Simulation summary

According to r2SCAN + one-dimensional multiphonon theory with HSE06 coupling, Tc on Ge's site in rutile GeO2 [P42/mnm] (net spin 3 μB at charge 0 and 2 μB at charge -1) (remark: one charge would lose its carrier to a band; depends on where the coupling is taken; such values missed their lab check badly, and real capture can be far faster) has a direct multiphonon electron capture cross-section at 300 K, charge state 0 of 4.1e-23 cm².

At the HSE06 + one-dimensional multiphonon theory level, C_La in hexagonal La2O3 (overall spin moment 0 μB when the defect charge is -1, 1 μB when it is -2, metastable arrangement when it is -1) (remark: it has rearranged away from the named sites; one charge is never the lowest (negative U); the same atoms are lower as another defect; from an extrapolated curve; such values missed their lab check badly, and real capture can be far faster) shows a direct multiphonon electron capture cross-section at 300 K, charge state -1 of 6.7e-16 cm², a direct multiphonon electron capture cross-section at 150 K, charge state -1 of 2.6e-16 cm², a direct multiphonon electron capture cross-section at 450 K, charge state -1 of 9.8e-16 cm², a nonradiative electron capture coefficient at 300 K, direct multiphonon emission, for a center initially in charge state -1 of 7.7e-09 cm³/s and an activation energy of the electron capture cross-section near 300 K, charge state -1 of 0.03 eV.